Relaxed structures from a DFT study of interstitial C at the Si core of the Frank partial of vacancy type in SiC (P63mc)

They can include metastable forms and reference structures, such as a clean host or a free molecule. Learned potentials proposed many of the starting structures, and made any amorphous part.

The defect in the perfect supercell (C385Si384, charge +2), relaxed in r2SCAN:
769
Lattice="15.992 -20.1532 0 15.992 20.1532 0 0 0 12.3107" pbc="T T T"
C 17.766 -15.738 0.002
C 10.658 -13.224 0
C 15.991 -13.219 -0.001
C 21.322 -13.227 0
Si 14.211 -12.586 0
Si 19.547 -12.591 0
C 8.885 -10.702 0
C 14.215 -10.697 0
C 19.546 -10.7 0
Si 10.661 -10.075 0
Si 15.992 -10.071 0
Si 21.324 -10.076 0
C 10.664 -8.188 0
C 15.993 -8.186 0
C 21.323 -8.189 0
Si 12.441 -7.556 0
Si 17.77 -7.555 0
Si 23.099 -7.558 0
C 12.443 -5.663 0
C 17.77 -5.662 0
C 23.1 -5.664 0
Si 10.669 -5.041 -0.001
Si 15.994 -5.038 0
Si 21.321 -5.04 0
Si 26.649 -5.043 0
C 10.668 -3.152 -0.001
C 15.994 -3.15 0
C 21.322 -3.151 0
C 26.651 -3.151 0
Si 14.218 -2.519 0
Si 19.543 -2.52 0
Si 24.867 -2.521 0
C 14.216 -0.625 0
C 19.543 -0.626 0
C 24.864 -0.625 -0.001
Si 10.671 -0.001 -0.001
Si 15.992 -0.001 0
Si 21.316 -0.001 0
C 5.336 1.884 -0.001
C 10.664 1.887 0
C 15.991 1.887 0
C 21.318 1.887 0
C 26.644 1.89 -0.001
Si 7.122 2.523 -0.001
Si 12.442 2.519 0
Si 17.767 2.517 0
Si 23.091 2.52 0
C 7.108 4.413 0
C 12.438 4.413 0
C 17.767 4.412 0
C 23.096 4.413 0
C 28.425 4.421 -0.001
Si 10.664 5.037 0
Si 15.991 5.035 0
Si 21.318 5.035 0
Si 26.643 5.045 -0.001
C 10.661 6.925 0
C 15.991 6.924 0
C 21.322 6.924 0
Si 8.886 7.557 0
Si 14.214 7.553 0
Si 19.544 7.551 0
Si 24.872 7.558 0
C 14.214 9.449 0
C 19.547 9.446 -0.001
C 8.884 9.451 0
Si 10.661 10.073 0
Si 15.992 10.065 0
C 10.661 11.964 0
C 15.992 11.958 -0.001
Si 12.436 12.59 0
C 12.439 14.49 0
C 16 16.987 -0.001
Si 15.069 -17.588 1.539
C 15.094 -15.717 1.539
Si 13.313 -15.097 1.539
Si 18.658 -15.105 1.539
C 13.323 -13.218 1.539
C 18.657 -13.225 1.539
Si 11.544 -12.588 1.539
Si 16.88 -12.587 1.539
C 11.549 -10.698 1.539
C 16.881 -10.698 1.539
C 22.211 -10.701 1.539
Si 7.997 -10.082 1.539
Si 13.326 -10.072 1.539
Si 18.658 -10.073 1.539
C 8.001 -8.193 1.539
C 13.328 -8.187 1.539
C 18.658 -8.188 1.539
C 23.988 -8.189 1.539
Si 9.778 -7.56 1.539
Si 15.105 -7.555 1.539
Si 20.435 -7.557 1.539
Si 25.763 -7.56 1.539
C 9.781 -5.665 1.539
C 15.106 -5.662 1.539
C 20.435 -5.663 1.539
C 25.765 -5.663 1.539
Si 8.009 -5.048 1.539
Si 13.331 -5.039 1.539
Si 18.658 -5.039 1.539
Si 23.985 -5.041 1.539
C 2.75 -3.258 1.539
C 8.009 -3.157 1.539
C 13.33 -3.151 1.539
C 18.657 -3.151 1.539
C 23.986 -3.151 1.539
C 29.318 -3.146 1.539
Si 6.242 -2.533 1.539
Si 11.557 -2.521 1.539
Si 16.881 -2.519 1.539
Si 22.206 -2.52 1.539
Si 27.528 -2.521 1.539
C 1.341 -0.957 1.54
C 6.235 -0.632 1.539
C 11.553 -0.626 1.539
C 16.879 -0.625 1.539
C 22.205 -0.626 1.539
C 27.518 -0.623 1.539
C 0.324 -0.216 1.538
Si 2.948 0.04 1.539
Si 8.019 -0.002 1.539
Si 13.331 -0.001 1.539
Si 18.654 -0.002 1.539
Si 23.975 0 1.539
Si 29.266 0.015 1.539
C 2.662 1.873 1.539
C 8 1.886 1.539
C 13.327 1.887 1.539
C 18.655 1.887 1.539
C 23.982 1.888 1.539
C 29.307 1.896 1.539
Si 4.466 2.536 1.539
Si 9.781 2.52 1.539
Si 15.104 2.518 1.539
Si 20.429 2.518 1.539
Si 25.752 2.524 1.539
C 4.441 4.416 1.539
C 9.773 4.413 1.539
C 15.103 4.412 1.539
C 20.432 4.412 1.539
C 25.761 4.416 1.539
Si 8 5.04 1.539
Si 13.327 5.036 1.539
Si 18.655 5.034 1.539
Si 23.981 5.039 1.539
C 7.996 6.926 1.539
C 13.326 6.925 1.539
C 18.656 6.923 1.539
C 23.986 6.925 1.539
Si 6.221 7.56 1.539
Si 11.55 7.555 1.539
Si 16.88 7.551 1.539
Si 22.209 7.553 1.539
C 16.881 9.447 1.539
C 22.212 9.447 1.539
C 11.549 9.451 1.539
Si 7.997 10.075 1.539
Si 13.325 10.069 1.539
Si 18.66 10.062 1.539
C 13.326 11.961 1.539
C 18.664 11.954 1.539
Si 15.102 12.578 1.539
Si 20.453 12.563 1.539
C 20.471 14.45 1.539
C 15.104 14.481 1.539
Si 18.705 15.023 1.539
Si 13.322 15.105 1.539
Si 16.964 17.334 1.539
C 15.963 -18.187 3.107
Si 17.773 -17.62 3.093
C 17.766 -15.738 3.075
Si 15.987 -15.098 3.08
C 10.658 -13.224 3.078
C 15.991 -13.219 3.079
C 21.322 -13.227 3.078
Si 14.211 -12.586 3.078
Si 19.547 -12.591 3.078
C 8.885 -10.702 3.078
C 14.215 -10.697 3.078
C 19.546 -10.7 3.078
Si 10.661 -10.075 3.078
Si 15.992 -10.071 3.078
Si 21.324 -10.076 3.078
C 10.664 -8.188 3.078
C 15.993 -8.186 3.078
C 21.323 -8.189 3.078
Si 7.117 -7.568 3.079
Si 12.441 -7.556 3.078
Si 17.77 -7.555 3.078
Si 23.099 -7.558 3.078
C 7.121 -5.672 3.08
C 12.443 -5.663 3.078
C 17.77 -5.662 3.078
C 23.1 -5.664 3.078
Si 5.352 -5.062 3.081
Si 10.669 -5.041 3.078
Si 15.994 -5.038 3.078
Si 21.321 -5.04 3.078
Si 26.649 -5.043 3.078
C 5.356 -3.167 3.08
C 10.668 -3.152 3.078
C 15.994 -3.15 3.078
C 21.322 -3.151 3.078
C 26.651 -3.151 3.078
Si 3.593 -2.564 3.089
Si 8.897 -2.524 3.079
Si 14.218 -2.519 3.078
Si 19.543 -2.52 3.078
Si 24.867 -2.521 3.078
C 3.604 -0.648 3.108
C 8.892 -0.627 3.08
C 14.216 -0.625 3.078
C 19.543 -0.626 3.078
C 24.864 -0.625 3.079
C 30.13 -0.627 3.103
Si 5.391 -0.001 3.095
Si 10.671 -0.001 3.079
Si 15.992 -0.001 3.078
Si 21.316 -0.001 3.078
Si 26.628 0.003 3.081
C 5.336 1.884 3.079
C 10.664 1.887 3.078
C 15.991 1.887 3.078
C 21.318 1.887 3.078
C 26.644 1.89 3.079
Si 7.122 2.523 3.079
Si 12.442 2.519 3.078
Si 17.767 2.517 3.078
Si 23.091 2.52 3.078
Si 28.41 2.533 3.083
C 7.108 4.413 3.078
C 12.438 4.413 3.078
C 17.767 4.412 3.078
C 23.096 4.413 3.078
C 28.425 4.421 3.079
Si 5.335 5.043 3.081
Si 10.664 5.037 3.078
Si 15.991 5.035 3.078
Si 21.318 5.035 3.078
Si 26.643 5.045 3.078
C 10.661 6.925 3.078
C 15.991 6.924 3.078
C 21.322 6.924 3.078
Si 8.886 7.557 3.078
Si 14.214 7.553 3.078
Si 19.544 7.551 3.078
Si 24.872 7.558 3.078
C 14.214 9.449 3.078
C 19.547 9.446 3.079
C 8.884 9.451 3.078
Si 10.661 10.073 3.078
Si 15.992 10.065 3.078
Si 21.326 10.064 3.081
C 10.661 11.964 3.078
C 15.992 11.958 3.079
C 21.331 11.952 3.083
Si 12.436 12.59 3.078
Si 17.773 12.571 3.082
C 12.439 14.49 3.078
C 17.777 14.47 3.079
Si 15.992 15.068 3.087
C 16 16.987 3.079
Si 14.204 17.619 3.08
Si 31.782 0.146 3.3
C 15.092 -15.708 4.626
Si 13.31 -15.095 4.62
Si 18.659 -15.107 4.618
C 13.322 -13.216 4.617
C 18.656 -13.225 4.616
Si 11.543 -12.588 4.617
Si 16.881 -12.586 4.617
C 11.549 -10.697 4.617
C 16.881 -10.697 4.617
C 22.211 -10.701 4.617
Si 7.997 -10.081 4.618
Si 13.326 -10.072 4.617
Si 18.659 -10.073 4.617
C 8 -8.192 4.619
C 13.328 -8.187 4.617
C 18.659 -8.188 4.617
C 23.988 -8.189 4.617
Si 9.778 -7.559 4.618
Si 15.105 -7.555 4.617
Si 20.435 -7.557 4.617
Si 25.763 -7.56 4.617
C 9.78 -5.665 4.618
C 15.106 -5.662 4.617
C 20.435 -5.663 4.617
C 25.765 -5.664 4.617
Si 8.008 -5.046 4.619
Si 13.331 -5.038 4.617
Si 18.658 -5.038 4.617
Si 23.985 -5.041 4.617
C 2.667 -3.15 4.615
C 8.007 -3.155 4.619
C 13.33 -3.151 4.617
C 18.657 -3.151 4.617
C 23.986 -3.151 4.617
C 29.32 -3.153 4.617
Si 6.239 -2.53 4.623
Si 11.557 -2.52 4.617
Si 16.881 -2.519 4.617
Si 22.206 -2.52 4.617
Si 27.531 -2.525 4.619
C 0.872 -0.611 4.607
C 6.238 -0.632 4.629
C 11.553 -0.626 4.618
C 16.879 -0.625 4.616
C 22.204 -0.626 4.617
C 27.511 -0.626 4.625
Si 2.669 0.01 4.622
Si 8.017 -0.001 4.622
Si 13.331 -0.001 4.617
Si 18.654 -0.002 4.616
Si 23.974 0 4.618
C 2.664 1.889 4.617
C 8 1.886 4.618
C 13.327 1.887 4.617
C 18.655 1.887 4.617
C 23.981 1.888 4.617
C 29.303 1.897 4.625
Si 4.451 2.524 4.62
Si 9.78 2.52 4.617
Si 15.104 2.518 4.617
Si 20.429 2.518 4.616
Si 25.75 2.524 4.618
C 4.441 4.413 4.616
C 9.773 4.413 4.617
C 15.103 4.413 4.617
C 20.432 4.412 4.617
C 25.76 4.416 4.617
Si 8 5.039 4.618
Si 13.327 5.036 4.617
Si 18.654 5.034 4.617
Si 23.98 5.039 4.617
C 7.996 6.926 4.617
C 13.326 6.925 4.617
C 18.656 6.924 4.617
C 23.986 6.926 4.617
Si 6.221 7.559 4.617
Si 11.55 7.555 4.617
Si 16.88 7.552 4.617
Si 22.209 7.553 4.618
C 16.881 9.448 4.617
C 22.213 9.447 4.619
C 11.549 9.451 4.617
Si 7.996 10.075 4.617
Si 13.326 10.07 4.617
Si 18.659 10.065 4.618
C 13.326 11.963 4.617
C 18.661 11.957 4.619
Si 15.102 12.581 4.62
Si 20.439 12.584 4.617
C 15.102 14.484 4.622
C 20.439 14.485 4.616
Si 13.322 15.105 4.619
Si 18.663 15.099 4.619
Si 16.884 17.628 4.619
Si 15.07 -17.576 4.659
Si 29.256 0.01 4.658
C 15.984 -18.256 6.16
Si 17.767 -17.623 6.161
C 17.765 -15.735 6.155
Si 15.991 -15.094 6.162
C 10.658 -13.223 6.156
C 15.992 -13.216 6.157
C 21.322 -13.227 6.155
Si 14.212 -12.585 6.156
Si 19.548 -12.591 6.156
C 8.885 -10.701 6.156
C 14.215 -10.696 6.156
C 19.546 -10.7 6.155
Si 10.661 -10.075 6.156
Si 15.993 -10.071 6.155
Si 21.323 -10.076 6.155
C 10.664 -8.188 6.156
C 15.993 -8.186 6.155
C 21.323 -8.189 6.155
Si 7.112 -7.562 6.156
Si 12.441 -7.556 6.156
Si 17.77 -7.555 6.155
Si 23.099 -7.559 6.155
C 7.111 -5.665 6.155
C 12.442 -5.662 6.156
C 17.771 -5.662 6.155
C 23.099 -5.664 6.155
Si 5.338 -5.046 6.156
Si 10.668 -5.04 6.156
Si 15.994 -5.038 6.155
Si 21.321 -5.04 6.155
Si 26.649 -5.044 6.156
C 5.334 -3.153 6.155
C 10.667 -3.152 6.156
C 15.994 -3.151 6.155
C 21.321 -3.151 6.155
C 26.651 -3.152 6.156
Si 3.562 -2.524 6.159
Si 8.895 -2.522 6.158
Si 14.219 -2.519 6.155
Si 19.543 -2.52 6.155
Si 24.868 -2.521 6.156
C 3.549 -0.626 6.153
C 8.892 -0.627 6.159
C 14.217 -0.625 6.155
C 19.542 -0.626 6.155
C 24.862 -0.626 6.158
C 30.197 -0.621 6.159
Si 5.337 -0.001 6.158
Si 10.671 -0.001 6.157
Si 15.993 -0.001 6.155
Si 21.314 -0.001 6.155
Si 26.626 0.003 6.164
Si 31.969 0.011 6.179
C 5.331 1.886 6.156
C 10.663 1.887 6.156
C 15.991 1.887 6.155
C 21.317 1.887 6.155
C 26.64 1.891 6.158
Si 7.114 2.52 6.156
Si 12.442 2.519 6.156
Si 17.767 2.517 6.155
Si 23.089 2.52 6.155
Si 28.407 2.533 6.163
C 7.107 4.413 6.155
C 12.438 4.413 6.156
C 17.767 4.412 6.155
C 23.095 4.414 6.155
C 28.422 4.422 6.157
Si 5.334 5.041 6.156
Si 10.663 5.037 6.156
Si 15.991 5.035 6.155
Si 21.317 5.036 6.155
Si 26.642 5.045 6.156
C 10.661 6.925 6.156
C 15.991 6.924 6.156
C 21.321 6.924 6.156
Si 8.886 7.557 6.156
Si 14.215 7.554 6.156
Si 19.544 7.552 6.156
Si 24.872 7.559 6.156
C 19.547 9.448 6.156
C 8.884 9.451 6.155
C 14.215 9.451 6.155
Si 10.661 10.073 6.156
Si 15.992 10.068 6.156
Si 21.324 10.07 6.156
C 10.661 11.963 6.155
C 15.993 11.962 6.157
C 21.326 11.961 6.156
Si 12.436 12.59 6.156
Si 17.771 12.586 6.156
C 12.438 14.489 6.156
C 17.771 14.488 6.156
Si 15.995 15.107 6.158
C 15.992 17.006 6.153
Si 14.21 17.63 6.158
Si 15.089 -17.617 7.694
C 15.098 -15.729 7.694
Si 13.318 -15.102 7.694
Si 18.659 -15.107 7.694
C 13.324 -13.22 7.694
C 18.657 -13.224 7.694
Si 11.545 -12.589 7.694
Si 16.882 -12.583 7.694
C 11.55 -10.698 7.694
C 16.882 -10.695 7.694
C 22.211 -10.702 7.694
Si 7.997 -10.079 7.694
Si 13.326 -10.072 7.694
Si 18.659 -10.072 7.694
C 7.998 -8.19 7.694
C 13.329 -8.186 7.694
C 18.659 -8.187 7.694
C 23.988 -8.19 7.694
Si 9.776 -7.558 7.694
Si 15.106 -7.554 7.694
Si 20.435 -7.557 7.694
Si 25.763 -7.561 7.694
C 9.776 -5.663 7.694
C 15.107 -5.662 7.694
C 20.435 -5.663 7.694
C 25.764 -5.665 7.694
Si 8.002 -5.043 7.694
Si 13.331 -5.038 7.694
Si 18.658 -5.038 7.694
Si 23.984 -5.042 7.694
C 2.666 -3.151 7.694
C 8 -3.152 7.694
C 13.331 -3.151 7.694
C 18.657 -3.151 7.694
C 23.985 -3.152 7.694
C 29.317 -3.15 7.694
Si 6.227 -2.524 7.694
Si 11.557 -2.52 7.694
Si 16.881 -2.519 7.694
Si 22.205 -2.521 7.694
Si 27.533 -2.521 7.694
C 0.888 -0.624 7.694
C 6.218 -0.627 7.694
C 11.555 -0.626 7.694
C 16.879 -0.625 7.694
C 22.202 -0.626 7.694
C 27.53 -0.623 7.694
Si 2.669 0.004 7.694
Si 8.003 -0.001 7.694
Si 13.332 -0.001 7.694
Si 18.654 -0.002 7.694
Si 23.971 0 7.694
Si 29.298 0.007 7.694
C 2.663 1.889 7.694
C 7.997 1.886 7.694
C 13.328 1.887 7.694
C 18.654 1.887 7.694
C 23.978 1.888 7.694
C 29.308 1.895 7.694
Si 4.446 2.523 7.694
Si 9.778 2.519 7.694
Si 15.104 2.518 7.694
Si 20.429 2.518 7.694
Si 25.747 2.525 7.694
C 4.441 4.414 7.694
C 9.773 4.413 7.694
C 15.103 4.413 7.694
C 20.431 4.412 7.694
C 25.758 4.417 7.694
Si 7.999 5.039 7.694
Si 13.327 5.036 7.694
Si 18.654 5.035 7.694
Si 23.979 5.04 7.694
C 7.996 6.925 7.694
C 13.326 6.925 7.694
C 18.656 6.924 7.694
C 23.985 6.926 7.694
Si 6.221 7.559 7.694
Si 11.55 7.556 7.694
Si 16.88 7.553 7.694
Si 22.208 7.555 7.694
C 16.881 9.449 7.694
C 22.212 9.45 7.694
C 11.55 9.451 7.694
Si 7.996 10.075 7.694
Si 13.326 10.072 7.694
Si 18.658 10.069 7.694
C 13.327 11.964 7.694
C 18.659 11.962 7.694
Si 15.103 12.589 7.694
Si 20.438 12.589 7.694
C 15.104 14.491 7.694
C 20.437 14.488 7.694
Si 13.324 15.109 7.694
Si 18.663 15.107 7.694
Si 16.883 17.628 7.694
C 15.984 -18.256 9.229
Si 17.767 -17.623 9.228
C 17.765 -15.735 9.234
Si 15.991 -15.094 9.226
C 10.658 -13.223 9.233
C 15.992 -13.216 9.231
C 21.322 -13.227 9.233
Si 14.212 -12.585 9.232
Si 19.548 -12.591 9.233
C 8.885 -10.701 9.232
C 14.215 -10.696 9.233
C 19.546 -10.7 9.233
Si 10.661 -10.075 9.232
Si 15.993 -10.071 9.233
Si 21.323 -10.076 9.233
C 10.664 -8.188 9.232
C 15.993 -8.186 9.233
C 21.323 -8.189 9.233
Si 7.112 -7.562 9.233
Si 12.441 -7.556 9.233
Si 17.77 -7.555 9.233
Si 23.099 -7.559 9.233
C 7.111 -5.665 9.233
C 12.442 -5.662 9.233
C 17.771 -5.662 9.233
C 23.099 -5.664 9.233
Si 5.338 -5.046 9.232
Si 10.668 -5.04 9.232
Si 15.994 -5.038 9.233
Si 21.321 -5.04 9.233
Si 26.649 -5.044 9.232
C 5.334 -3.153 9.233
C 10.667 -3.152 9.232
C 15.994 -3.151 9.233
C 21.321 -3.151 9.233
C 26.651 -3.152 9.232
Si 3.562 -2.524 9.23
Si 8.895 -2.522 9.231
Si 14.219 -2.519 9.233
Si 19.543 -2.52 9.233
Si 24.868 -2.521 9.232
C 3.549 -0.626 9.236
C 8.892 -0.627 9.229
C 14.217 -0.625 9.233
C 19.542 -0.626 9.233
C 24.862 -0.626 9.23
C 30.197 -0.621 9.229
Si 5.337 -0.001 9.23
Si 10.671 -0.001 9.231
Si 15.993 -0.001 9.233
Si 21.314 -0.001 9.233
Si 26.626 0.003 9.224
Si 31.969 0.011 9.209
C 5.331 1.886 9.233
C 10.663 1.887 9.232
C 15.991 1.887 9.233
C 21.317 1.887 9.233
C 26.64 1.891 9.231
Si 7.114 2.52 9.232
Si 12.442 2.519 9.233
Si 17.767 2.517 9.233
Si 23.089 2.52 9.233
Si 28.407 2.533 9.225
C 7.107 4.413 9.233
C 12.438 4.413 9.233
C 17.767 4.412 9.233
C 23.095 4.414 9.233
C 28.422 4.422 9.231
Si 5.334 5.041 9.232
Si 10.663 5.037 9.233
Si 15.991 5.035 9.233
Si 21.317 5.036 9.233
Si 26.642 5.045 9.232
C 10.661 6.925 9.233
C 15.991 6.924 9.233
C 21.321 6.924 9.233
Si 8.886 7.557 9.233
Si 14.215 7.554 9.233
Si 19.544 7.552 9.233
Si 24.872 7.559 9.232
C 19.547 9.448 9.232
C 8.884 9.451 9.233
C 14.215 9.451 9.233
Si 10.661 10.073 9.233
Si 15.992 10.068 9.232
Si 21.324 10.07 9.232
C 10.661 11.963 9.233
C 15.993 11.962 9.232
C 21.326 11.961 9.232
Si 12.436 12.59 9.232
Si 17.771 12.586 9.232
C 12.438 14.489 9.232
C 17.771 14.488 9.233
Si 15.995 15.107 9.231
C 15.992 17.006 9.236
Si 14.21 17.63 9.23
Si 15.07 -17.576 10.729
Si 29.256 0.01 10.73
C 15.092 -15.708 10.762
Si 13.31 -15.094 10.768
Si 18.659 -15.107 10.77
C 13.322 -13.216 10.771
C 18.656 -13.225 10.772
Si 11.543 -12.588 10.771
Si 16.881 -12.586 10.771
C 11.549 -10.697 10.772
C 16.881 -10.697 10.772
C 22.211 -10.701 10.772
Si 7.997 -10.081 10.771
Si 13.326 -10.072 10.772
Si 18.659 -10.073 10.772
C 8 -8.192 10.77
C 13.328 -8.187 10.772
C 18.659 -8.188 10.772
C 23.988 -8.189 10.772
Si 9.778 -7.559 10.771
Si 15.105 -7.555 10.772
Si 20.435 -7.557 10.772
Si 25.763 -7.56 10.772
C 9.78 -5.665 10.771
C 15.106 -5.662 10.772
C 20.435 -5.663 10.772
C 25.765 -5.664 10.772
Si 8.007 -5.046 10.77
Si 13.331 -5.038 10.772
Si 18.658 -5.038 10.772
Si 23.985 -5.041 10.772
C 2.667 -3.15 10.773
C 8.007 -3.155 10.77
C 13.33 -3.151 10.772
C 18.657 -3.151 10.772
C 23.986 -3.151 10.772
C 29.32 -3.153 10.771
Si 6.239 -2.53 10.766
Si 11.557 -2.52 10.771
Si 16.881 -2.519 10.772
Si 22.206 -2.52 10.772
Si 27.531 -2.525 10.77
C 0.871 -0.611 10.782
C 6.238 -0.632 10.76
C 11.553 -0.626 10.771
C 16.879 -0.625 10.772
C 22.204 -0.626 10.772
C 27.511 -0.626 10.763
Si 2.669 0.01 10.767
Si 8.017 -0.001 10.766
Si 13.331 -0.001 10.771
Si 18.654 -0.002 10.772
Si 23.974 0 10.771
C 2.664 1.889 10.771
C 8 1.886 10.771
C 13.327 1.887 10.772
C 18.655 1.887 10.772
C 23.981 1.888 10.772
C 29.303 1.897 10.764
Si 4.45 2.524 10.768
Si 9.78 2.52 10.771
Si 15.104 2.518 10.772
Si 20.429 2.518 10.772
Si 25.75 2.524 10.77
C 4.441 4.413 10.772
C 9.773 4.413 10.772
C 15.103 4.413 10.772
C 20.432 4.412 10.772
C 25.76 4.416 10.771
Si 8 5.039 10.771
Si 13.327 5.036 10.772
Si 18.654 5.034 10.772
Si 23.98 5.039 10.772
C 7.996 6.926 10.772
C 13.326 6.925 10.772
C 18.656 6.924 10.771
C 23.986 6.926 10.771
Si 6.221 7.559 10.771
Si 11.55 7.555 10.772
Si 16.88 7.552 10.771
Si 22.209 7.553 10.771
C 16.881 9.448 10.771
C 22.213 9.447 10.77
C 11.549 9.451 10.772
Si 7.996 10.075 10.772
Si 13.326 10.07 10.772
Si 18.659 10.065 10.77
C 13.326 11.963 10.772
C 18.661 11.957 10.769
Si 15.102 12.581 10.769
Si 20.439 12.584 10.771
C 15.102 14.484 10.767
C 20.439 14.485 10.773
Si 13.322 15.105 10.77
Si 18.663 15.099 10.769
Si 16.883 17.628 10.77
Si 31.782 0.146 12.088
C 15.963 -18.187 12.281
Si 17.773 -17.62 12.295
Si 15.987 -15.098 12.308
Si 7.117 -7.568 12.309
C 7.121 -5.672 12.309
Si 5.352 -5.062 12.308
C 5.356 -3.167 12.308
Si 3.592 -2.564 12.3
Si 8.897 -2.524 12.309
C 3.603 -0.648 12.281
C 8.892 -0.627 12.309
C 30.129 -0.627 12.285
Si 5.391 -0.001 12.294
Si 26.628 0.003 12.308
Si 28.41 2.533 12.305
Si 5.335 5.043 12.308
Si 21.326 10.064 12.308
C 21.331 11.952 12.306
Si 17.773 12.571 12.307
C 17.777 14.47 12.309
Si 15.992 15.068 12.302
Si 14.203 17.619 12.308
